First-principles data

Compound	Case	Functional	Remark	Result
atomic O adsorbed on bare amorphous HfO2	coverage 0.84 per nm²	ωB97M-V//r2SCAN+rVV10	not checked against measurements; one small patch, and a learned potential made the glass	adsorption energy (negative if bound) -2.73 eV; adsorption energy with respect to 1/2 O2(g) -0.06 eV
CF2 adsorbed on bare Mo(110)	coverage 0.89 per nm², intact	RPA@PBEsol//r2SCAN+rVV10	not checked against measurements; at best metastable, as a reacted form is lower in r2SCAN+rVV10	adsorption energy (negative if bound) -2.02 eV
AlMe3 adsorbed on α-cristobalite SiO2(101) with 4.9 OCH3 per nm²	associative (non-dissociative) adsorption at 0.61 nm⁻²	CCSD(T)-corrected RPA+rSE//r2SCAN+rVV10	not checked against measurements; counts from the monomer, though the vapour can be largely dimers; at best metastable, as a reacted form is lower in r2SCAN+rVV10	adsorption energy (negative if bound) -1.02 eV
AlCl3/Si(110):H, with each top-layer Si bonded to a single H	associative (non-dissociative) adsorption at 0.80 nm⁻²	HSE06-D3//r2SCAN+rVV10	not checked against measurements; counts from the monomer, though the vapour can be largely dimers	adsorption energy (negative if bound) -0.80 eV
H2O on Ir(111) bearing a (2×2) quarter layer of O at fcc sites	associative (non-dissociative) adsorption at 0.98 nm⁻²	vdW-DF2	not checked against measurements	adsorption energy (negative if bound) -0.49 eV
CF adsorbed on hydroxylated α-Al2O3(0001), with 15.3 bridging OH per nm²	coverage 0.73 per nm², intact	RPBE-D3//r2SCAN+rVV10	not checked against measurements	adsorption energy (negative if bound) -0.88 eV
pyridine adsorbed on β-Si3N4(0001) with 6.0 OH and 6.0 NH per nm²	associative (non-dissociative) adsorption at 0.67 nm⁻²	RPBE-D3//r2SCAN+rVV10	not checked against measurements; the surface is metastable, as it has a lower form	adsorption energy (negative if bound) -0.73 eV
adsorption system of NH2 on hydroxylated TiO2(001) (anatase), 4.7 terminal OH nm^-2	associative (non-dissociative) adsorption at 0.78 nm⁻²	rev-vdW-DF2//r2SCAN+rVV10	not checked against measurements; the real surface's reconstruction is left out	adsorption energy (negative if bound) -0.62 eV
HCOOH adsorbate on a clean bixbyite Y2O3(111) slab	associative (non-dissociative) adsorption at 0.52 nm⁻²	rev-vdW-DF2//r2SCAN+rVV10	at best metastable, as a reacted form is lower in r2SCAN+rVV10	adsorption energy (negative if bound) -1.39 eV